DFT results

Task: estimate the HSE06 result for the adjacent Hf_Mo–O_S complex in free-standing monolayer 2H-MoS$_{2}$ (remark: such sites, shapes and spins missed their lab check).
Answer: d$_{min}$(O–Mo) in charge state -1 2.04 Å, O Bader charge, charge state -1 -1.16 e, net spin magnetic moment (q = -2) 0.0 Bohr magnetons, d$_{min}$(Hf–O) in charge state -2 2.09 Å, Hf Bader charge, charge state -2 2.06 e and d$_{min}$(O–Mo) in charge state -2 2.04 Å